First-principles data

r2SCAN+rVV10 predicts that Re2TeSe2S (P-1, No. 2) has an electric field gradient (EFG) V_zz at tellurium nuclei of -23.6 ×10²¹ V/m², a η_Q(Te) of 0.87, an electric field gradient (EFG) V_zz at sulfur nuclei of -5.65 ×10²¹ V/m², a η_Q(S) of 0.22, a magnitude of e²qQ/h at the S site of 9.49 MHz and a highest nuclear quadrupole resonance frequency of sulfur of 4.78 MHz.